Calculated properties

Compound & Symmetry & Theory & Calculated direct band gap [eV] & expt. \\
\hline
hexagonal WO$_{3}$ & No. 191 & evGW0@PBEsol & 2.357 & WO3 (P21/c): smallest direct gap = 3.5 eV (direct optical gap, photoelectrochemical) \\